a-InGaZnO4 at a low density of 5.24 g/cm³, O atom (bonded to 2 Ga and 1 Zn; 2.58 Å from the defect) at an O vacancy (charge +2; the missing O was bonded to 1 Ga and 2 Zn; nearest metals Zn at 1.9 Å, Zn at 2.0 Å, Ga at 2.2 Å, Zn at 3.3 Å and Ga at 3.5 Å) by r²SCAN (remark: not checked against measurements; a learned potential made the glass; without the cell's charged background, about 0.2 eV higher per unit of positive charge; with the core hole its sign may differ) → initial-state chemical shift of the O 1s binding energy from its mean in the defect-free film -0.36 eV, defect-induced initial-state shift in the O 1s binding energy of the same atom 0.18 eV